{"compound": "CaNi₂PtO₆", "space_group": "C2", "method": "r²SCAN", "cell volume per atom [A^3/atom]": 12.4}